Within HSE06 (relaxed in HSE06), H_i defect in amorphous Sn-Zn oxide, cation ratio Sn:Zn = 1:2 (S2 (154-atom structural model)) (remark: a learned potential made the glass; the activation energy is too high, to judge by measurements on In-Ga-Zn oxides) is found to have a percolation threshold energy for long-range hopping above the most stable site, charge state +1 of 1.34 eV. Within HSE06, interstitial H in amorphous In-W oxide (In:W = 14:1) (156-atom sample no. 2) (remark: a learned potential made the glass; the activation energy is too high, to judge by measurements on In-Ga-Zn oxides) is found to have a percolation threshold energy for long-range hopping above the most stable site, charge state +1 of 1.05 eV. a-In-Ga-Sn-O (In:Ga:Sn = 4:1:1) containing an H_i defect (S3 (155-atom structural model)) was studied in HSE06 (remark: a learned potential made the glass; the activation energy is too high, to judge by measurements on In-Ga-Zn oxides; the highest saddle's energy is only estimated), where its percolation threshold energy for long-range hopping above the most stable site, charge state +1 equals 1.31 eV. Within r2SCAN, a-In-Ga-Zn-O (In:Ga:Zn = 1:2:1) containing an H_i defect (S6 (171-atom structural model)) (remark: a learned potential made the glass; the activation energy is too high, to judge by measurements) is found to have a percolation threshold energy for long-range hopping above the most stable site, charge state +1 of 0.95 eV.